Task: estimate the r2SCAN+rVV10 result for Ca₂Ir (space group Fd-3m, cubic).
Answer: shear modulus G 6 GPa and Young's modulus 16 GPa

Task: estimate the DFT-r2SCAN result for UZr7B16 (space group P6/mmm).
Answer: calculated band-gap energy 0.00 eV

Q: What does r2SCAN+rVV10 give for LiBiSe₂ (space group C2/c, monoclinic)?
A: The density ρ is 6.44 g cm⁻³, the decomposition energy ΔEd (compound minus competing phases) is 9 meV per atom and the cohesive energy (E_coh) is 3.21 eV atom⁻¹.

Q: What does r2SCAN+rVV10 give for InGaS2 (space group Cmc21)?
A: The bulk modulus B0 is 33 GPa.

Q: What does RPBE give for Er2Os3Ir (space group P63/mmc) (remark: −0.73 eV on another face)?
A: The Ead of N using RPBE is -1.32 eV.

Task: estimate the DFT-r2SCAN result for Pd₁₅Se₂ (space group Cmmm, orthorhombic).
Answer: formation energy per atom -0.08 eV atom⁻¹

Q: What does DFT-PBEsol give for Mo₂RePt₃ (space group Pmma, orthorhombic)?
A: The bulk modulus B0 is 321 GPa.

Task: estimate the DFT-r2SCAN result for a (010)-oriented surface of Li₂CuGaAl₂Ge₆N₁₂ (space group Pc, monoclinic).
Answer: ionisation energy 4.79 eV

Q: What does DFT-r2SCAN give for the (01-12) surface of CuNiO2 (space group R-3m)?
A: The vacuum work function is 5.35 eV.

Q: What does r2SCAN+rVV10 give for a (20-1)-oriented surface of As₄Se₃S₃ (space group Cm, monoclinic)?
A: The E_surf is 0.31 J/m2.

Q: What does DFT-r2SCAN give for Hf₈Ti₂₄CuC₂₀S₁₆ (space group P-3m1, trigonal)?
A: The formation energy per atom is -1.27 eV atom⁻¹.

Task: estimate the DFT-r2SCAN result for a (100)-oriented surface of CaLu₂O₄ (space group Fd-3m, cubic) (remark: may be polar).
Answer: E_surf 1.69 J/m2

Q: What does r2SCAN+rVV10 give for a (010)-oriented surface of NdAgCl₄ (space group P-1, triclinic) (remark: 4f levels left out)?
A: The ionisation energy is 7.16 eV.

Q: What does DFT-r2SCAN give for V₇Te (space group F4₁32, cubic)?
A: The density ρ is 7.13 g cm⁻³, the decomposition energy ΔEd (compound minus competing phases) is 32 meV per atom, the cohesive energy (E_coh) is 4.50 eV atom⁻¹ and the density of states at the Fermi energy is 0.76 per eV per atom.

Task: estimate the DFT-r2SCAN result for Bi₂Sb₃As₃O₁₂ (space group P-1, triclinic).
Answer: bulk modulus B0 17 GPa

Q: What does r2SCAN+rVV10 give for BaAuBi (space group P6₃/mmc, hexagonal)?
A: The shear modulus G is 25 GPa and the Young's modulus is 65 GPa.

Task: estimate the RPBE result for a (112)-oriented surface of MgCdTe₂ (space group P-4m2, tetragonal) (remark: relaxed again to a volume 8% larger than its try's).
Answer: Ead of H using RPBE 1.63 eV

Task: estimate the DFT-r2SCAN result for a (10-10)-oriented surface of TaPd₆Al (space group P6₃/mmc, hexagonal).
Answer: E_surf 1.93 J/m2

Task: estimate the G0W0@r2SCAN result for Cs10Mg7Zn3As10 (space group C222).
Answer: calculated Eg^G₀W₀ 1.98 eV

Task: estimate the DFT-r2SCAN result for the (110) surface of Nb4FeOs3Sb4 (space group P-43m) (no spin).
Answer: vacuum work function 4.08 eV

Task: estimate the DD-RSH-CAM with spin-orbit coupling result for SiAs₂Te₄ (space group P4₂/m, tetragonal).
Answer: calculated DD-RSH-CAM minimum direct gap minus fundamental gap 0.10 eV

Task: estimate the DFT-r2SCAN result for Ni₆GaSi (space group P4/mmm, tetragonal).
Answer: magnetic moment 0.16 μ_B/atom

Task: estimate the DFT-HSE06 result for Sr₂BiAlO₆ (space group P2₁/c, monoclinic).
Answer: calculated band-gap energy 2.39 eV

Task: estimate the DFT-HSE06 result for TlPb3HfNb3O13 (space group R3).
Answer: calculated Eg^dir 3.33 eV and calculated E_gap with SO coupling 2.65 eV

Q: What does r2SCAN+rVV10 give for AsS3 (space group P4132)?
A: The minimum eigenvalue of the hole effective-mass tensor is 2.46 m_e, the largest principal effective mass of holes is 2.46 m_e, the depth of the highest opposite-spin valence state below the valence band maximum is 0.00 eV and the splitting between the top two valence bands at the VBM is 0.45 eV.

Task: estimate the r2SCANh result for Rb2Pd3S4 (space group Fmmm).
Answer: volume 24.9 A^3/atom

Q: What does DFT-HSE06 give for BN (space group P6₃/mmc, hexagonal)?
A: The formation energy per atom is -1.33 eV atom⁻¹.
In experiments on BN (phase not stated), the formation enthalpy is -254.4 kJ/mol (298 K).

Q: What does r2SCAN+rVV10 give for a (100)-oriented surface of Ir₂Te₃Se₃ (space group Fdd2, orthorhombic)?
A: The ionisation energy is 4.71 eV.

Task: estimate the DFT-r2SCAN result for Sc₂O₂(SeO₃) (space group P2₁/c, monoclinic).
Answer: electronic contribution to the dielectric constant from r2SCAN 3.75

Q: What does DFT-r2SCAN give for a (010)-oriented surface of Pr₃Ta₃N₈ (space group P2₁/c, monoclinic)?
A: The E_surf is 1.44 J/m2.

Q: What does DFT-r2SCAN give for Zr₅N₆ (space group R-3m, rhombohedral)?
A: The magnetic moment is 0.00 μ_B/atom.

Q: What does DFT-r2SCAN give for the (10-1) surface of Ca6Dy4As6S3 (space group C2/m)?
A: The E_surf is 0.58 J/m2.